According to r2SCAN+rVV10, PdCu₂Te₆ (space group #162) has a single-layer strain on separation from the parent crystal of -6.6 %, a stacking period per layer in the parent crystal of 5.13 angstrom and a minimum interlayer atom–atom distance of 3.29 angstrom.
At the r2SCAN+rVV10 level, MgPt3O8 (space group R-3m) shows a single-layer strain on separation from the parent crystal of -0.3 %, a stacking period per layer in the parent crystal of 4.22 angstrom and a minimum interlayer atom–atom distance of 2.88 angstrom.
At the r2SCAN+rVV10 level, MoSeS (space group P63mc) shows a single-layer strain on separation from the parent crystal of 0.0 %, a stacking period per layer in the parent crystal of 6.37 angstrom and a minimum interlayer atom–atom distance of 3.66 angstrom.
At the r2SCAN+rVV10 level, TiPb₉O₁₁ (space group #75) shows a single-layer strain on separation from the parent crystal of -1.6 %, a stacking period per layer in the parent crystal of 4.74 angstrom and a minimum interlayer atom–atom distance of 3.00 angstrom.
At the r2SCAN+rVV10 level, GeNbTe (space group P4/nmm) shows a single-layer strain on separation from the parent crystal of 0.0 %, a stacking period per layer in the parent crystal of 10.04 angstrom and a minimum interlayer atom–atom distance of 4.15 angstrom.
According to r2SCAN+rVV10, Y₄As₃ (space group #166) has a single-layer strain on separation from the parent crystal of 0.0 %, a stacking period per layer in the parent crystal of 13.07 angstrom and a minimum interlayer atom–atom distance of 3.93 angstrom.
According to r2SCAN+rVV10, RhCa₂B (space group #160) has a single-layer strain on separation from the parent crystal of 1.7 %, a stacking period per layer in the parent crystal of 7.65 angstrom and a minimum interlayer atom–atom distance of 4.10 angstrom.
According to r2SCAN+rVV10, ZrSiTe (space group #129) has a single-layer strain on separation from the parent crystal of -0.5 %, a stacking period per layer in the parent crystal of 9.88 angstrom and a minimum interlayer atom–atom distance of 3.92 angstrom.